AcSBr (P4/nmm, no. 129) (+1.2% uniaxial strain along [001]) was studied in r2SCAN, where its static permittivity equals 12.3.
Within PBEsol, GeSi3C4 (P-4m2, no. 115) (-1.5% uniaxial strain along [001]) is found to have a static permittivity of 10.6.
YGaAl2N4 (Pmm2, no. 25) (+2.4% uniaxial strain along [010]) was studied in r2SCAN, where its static permittivity equals 10.8.
vacancy-ordered double perovskite Rb2SnCl6 (Fm-3m) (+2% uniaxial strain along [001], other dimensions held) was studied in r2SCAN, where its static permittivity equals 6.8.